Calculated properties

rhombohedral Ti₂Te₃ (titanium telluride) (space group R-3, no. 148), neutral V_Ti (6-fold site), 30-atom simulation cell by r2SCAN → N(E) within ~0.4 eV of EF 0.612 states/eV per atom
trigonal intermetallic Ir₂Al₃ (space group P-3m1, no. 164), neutral Irᵢ, 45-atom simulation cell by HSE06 → N(E) within ~0.4 eV of EF 0.371 states/eV per atom
rhombohedral In₃Te₄ (indium telluride) (space group R-3m, no. 166), Pd_In (site 1 of 2), 1/12 substitution by optB88-vdW → N(E) within ~0.4 eV of EF 0.340 states/eV per atom
TaIrCo4 (space group F-43m), neutral Ta vacancy, 24-atom cell by r2SCAN → N(E) within ~0.4 eV of EF 0.931 states/eV per atom, DOS spin polarization near EF -49.45 %, total spin magnetic moment of the cell 30.18 Bohr magnetons, largest local magnetic moment (spin contribution) 1.953 Bohr magnetons